{"formula": "amorphous HfO2 with 6.7 OH/nm²", "case": "reaction O-H* + Hf(NMe2)4 → O-Hf(NMe2)3* + HNMe2 (Hf(NMe2)4 = tetrakis(dimethylamido)hafnium) at a full inhibitor layer of butyl(dimethylamino)dimethylsilane (bound by SiMe2(nBu)(NMe2) + H* → SiC6H15* + C2H7N; 2.5 per nm²), less one molecule per cell,, A = 1.19 nm² per cell", "xc": "r2SCAN+rVV10", "remark": "one patch of a glass that a learned potential made", "Bader charge of the reacting O atom at the transition state [e]": -1.34, "Bader charge of the reacting H atom at the transition state [e]": 0.57, "Bader charge of the reacting Hf atom at the transition state [e]": 2.47, "Bader charge of the reacting N atom at the transition state [e]": -1.24}
{"formula": "clean (100)-oriented TiN surface", "case": "reaction [C2H5S2]* + MoCl5 → Cl* + [C2H5S2]MoCl4* at a full inhibitor layer of 1,2-ethanedithiol (bound by ethanedithiol → C2H5S2* + ½ H2; 3.4 per nm²), less one molecule per cell,, 1.78 nm² supercell, gas pressure 10 Pa", "xc": "transition-state theory on r2SCAN+rVV10", "remark": "not checked against measurements; from a constrained structure, not a true saddle; in the adsorbed product the ligand only bridges to the surface; no saddle was found; other bonds change too; the product can fall back, so it assumes a further step that takes 1 s; the reference layer relaxed to a lower form; with estimated vibrations", "log10 of the net rate per site in s⁻¹, ignoring competing reactions (250 °C)": 1.6, "log10 of the net rate per site in s⁻¹, ignoring competing reactions (400 °C)": 1.2, "log10 of the net rate per site in s⁻¹, ignoring competing reactions (550 °C)": 1.0}
{"formula": "clean W(110)", "case": "tetrakis(tert-butoxo)hafnium adsorbed on a full inhibitor layer of butanethiol (bound by BuSH → C4H9S* + ½ H2; 6.1 per nm²), less one molecule per cell,, A = 1.48 nm² per cell", "xc": "rev-vdW-DF2//r2SCAN+rVV10", "remark": "not checked against measurements; the reference layer relaxed to a lower form", "molecular adsorption energy (negative if bound) [eV]": -0.87}
{"formula": "OH-terminated α-cristobalite SiO2(101) (single silanols, 4.9 OH/nm²)", "case": "reaction O-[C3H9Si]* + MoCl5 → O-MoCl4* + [C3H9Si]Cl at a full inhibitor layer of (dimethylamino)trimethylsilane (bound by SiMe3(NMe2) + H* → SiC3H9* + C2H7N; 2.5 per nm²), 1.63 nm² supercell, gas pressure 10 Pa", "xc": "transition-state theory on rev-vdW-DF2//r2SCAN+rVV10", "remark": "not checked against measurements; a higher saddle may lie on the way; with estimated vibrations", "log10 of the rate constant of the reaction from the adsorbed state in s⁻¹ (400 °C)": -12.5}